RPBE at r2SCAN's lattice gives a N–Ta defect pair (N_{O}–Ta_{Hf}) in monoclinic hafnium(IV) oxide (#14) (C1-symmetric defect at the 4-fold O site, q = 0) a N–Ta bond length at the defect of 1.980 angstrom.
RPBE ΔSCF on r2SCAN+rVV10 geometries predicts that a Cl atom (bonded to 3 Rh of the surface) of reacted SiMeCl3 (split into CH3Cl2Si (on Rh) and Cl (on Rh)) on clean Rh(111) surface (adsorbed at an areal density of 1.01/nm²) (remark: its lab check passed, but had no case like this; other products may be lower) has a Cl 2p3/2 binding energy (referenced to the Fermi level, calibrated to one measured line) of 198.72 eV.
transition-state theory on optB88-vdW//r2SCAN+rVV10 predicts that the reaction O-H* + MoCl5 → O-MoCl4* + HCl at a full inhibitor layer of aniline (bound by aniline + OH* → C6H6N* + H2O; 4.2 per nm²), less one molecule per cell, on Cu2O(100) with 5.6 bridging OH per nm² (a model of copper's native oxide) (1.43 nm² cell, gas at 10 Pa) (remark: not checked against measurements; an unconfirmed saddle; with estimated vibrations) has a decadic logarithm of the reaction probability per incident molecule at 400 °C of -1.1.
HSE06 ΔSCF on r2SCAN+rVV10 geometries gives an N atom (bonded to 2 C and Si) of intact adsorbed SiH(NMe2)3 on bare α-Al2O3(0001) (coverage 0.73 per nm²) (remark: its lab check passed, but had no case like this) a N 1s core ionization energy (relative to the vacuum level of the surface with no adsorbate, calibrated using one experimental peak) of 404.84 eV.
HSE06-D3(BJ)//r2SCAN+rVV10 predicts that the reaction Mg(NMe3)* + NMe3(g) → Mg(NMe3)2* at a top Mg atom (originally bonded to 5 Cl) on (10-14) MgCl2 (1.56 nm^2 surface supercell) (remark: not checked against measurements; a state may be metastable) has a ΔE_rxn for the ligand-uptake step of -0.20 eV.
r2SCAN ΔSCF predicts that the O atom (of those within 4 Å) whose 1s level changes most at an O vacancy (charge +2) in amorphous In-Ga-Zn oxide (In:Ga:Zn = 5:1:3) (remark: not checked against measurements; a learned potential made the glass; without the cell's charged background, about 0.2 eV higher per unit of positive charge; some sites aren't minima in HSE06; some sites include a lasting rearrangement of the glass) has an average O 1s chemical shift from the mean oxygen binding energy in the defect-free film (16 sites) of 0.23 eV, a minimum ΔE_B(O 1s) over 16 sites, referenced to the mean for O in the defect-free film of -0.48 eV, an E_b(O 1s, highest of 16 sites) − E_b(O 1s, defect-free film mean) of 1.04 eV, an O 1s XPS binding energy shift from the oxygen average of the defect-free film, mean of the 3 sites coordinated to 2 In and 2 Zn of 0.12 eV and an O 1s XPS binding energy shift from the oxygen average of the defect-free film, mean of the 4 sites coordinated to 3 In and 1 Zn of 0.44 eV.
LAK on r2SCAN geometries gives an In atom (bonded to 6 O; to 5 O without the defect; 3.53 Å from the defect) at an O vacancy holding one H (charge +1; as H on metal; the missing O was bonded to 2 In, 1 Ga and 1 Zn; nearest metals In at 2.1 Å, Zn at 2.2 Å, Ga at 2.2 Å, In at 2.8 Å and Ga at 3.3 Å) in amorphous InGaZnO4 quenched at 3 K/ps (remark: such values missed their lab check, which had only other elements; a learned potential made the glass; includes a lasting rearrangement of the glass) a quadrupole coupling constant C_Q of ¹¹⁵In of 349 MHz.
rev-vdW-DF2//r2SCAN+rVV10 predicts that the reaction In-O-H* + Hf(NMe2)4 → In-O-Hf(NMe2)3* + HNMe2 (next cycle's ligand exchange; following O-H* + InMe3 → O-InMe2* + CH4 and then O-InMe2* + H2O → O-InMe(OH)* + CH4 and then O-InMe(OH)* + H2O → O-In(OH)2* + CH4; the grafted In is bonded to one O and one OH of the surface) on hydroxylated α-cristobalite SiO2(101) with 4.9 single silanols per nm² (periodic surface cell, 1.63 nm²) (remark: not checked against measurements) has a pre-reaction adsorption energy, negative when bound of -1.98 eV, a reaction energy after desorption of the gaseous product, relative to the separated reactants of -1.26 eV, a ΔE_rxn from the separated reactants to the separated products, at the most favourable site found of -1.54 eV, an energy change from separated reactants to products still adsorbed on the surface of -2.59 eV and an energy of desorption of the gaseous product of 1.34 eV.